Calculated properties

orthorhombic Sc2CrIrO8 [Cmmm] by HSE06 -> theoretical Eg 1.0 eV
tetragonal Sc8Mo [I4/mmm] by r2SCAN -> theoretical Eg 0.0 eV
triclinic Rb(O2)4F6 [P-1] by HSE06 -> theoretical Eg 3.6 eV
Y2ZnGa2 [C2/m] by r2SCAN -> theoretical Eg 0.0 eV
cubic ordered In0.75Al1.25O3 [Ia-3d] by HSE06 -> theoretical Eg 4.2 eV
monoclinic Sr2IrNbO6 [P2_1/m] by HSE06 -> theoretical Eg 1.9 eV
CsPaO3 [Pm-3m] by HSE06 -> theoretical Eg 4.8 eV
tetragonal Ca2CoIr3Ge4 [P-4m2] by HSE06 -> theoretical Eg 0.0 eV